Computed values

crystal & system & functional & remark & adsorption energy (negative if bound) [eV] & change in adsorption energy from the clean surface (positive if weaker) [eV] \\
\hline
MoF₆ on CO/Mo(110) at a precoverage of 5.3 CO/nm² & A = 1.12 nm² & r²SCAN+rVV10//rev-vdW-DF2 & the same calculation in rev-vdW-DF2 missed its lab check on clean surfaces; the layer rearranges into a higher form than its reference, and a lower one may exist; an adsorbed state may be short-lived & -2.80 & 0.58 \\